compound & symmetry & system & functional & remark & result \\
\hline
I2 Sr2 Te1 & R-3m & - & rVV10 & - & shear modulus (VRH average) 9.91 GPa; isotropic Young's modulus in the Voigt–Reuss–Hill (VRH) scheme 25.42 GPa; single-crystal elastic constant C11 37.80 GPa; single-crystal elastic constant C12 11.43 GPa; single-crystal elastic constant C13 13.01 GPa \\
In3 Rh4 Sc1 & Pmmm & +3% uniaxial strain along [010], other dimensions held & MS-B86bl & - & DOS near E_F (about ±0.2 eV) 0.318 states/eV per atom \\
TaV2Ge2 & P4/mbm & +1% uniaxial strain along [100] & PBEsol+DMFT & - & largest lasting magnetic moment of any d shell in the paramagnetic regime 0.252 Bohr magnetons; largest instantaneous d-shell moment m_inst 1.871 Bohr magnetons; quasiparticle mass enhancement 1.251 \\
Ag3 K1 Li1 Na1 P2 & R3m & - & SOGGA11-X & doubtful & reflectance at 589 nm 24.18 %; 589 nm extinction coefficient 0.000 \\